formula  space group  functional  bulk modulus [GPa]
Li2HgGeS2Se2  Fmm2  PET-MAD-S 1.6 (machine-learned potential)  39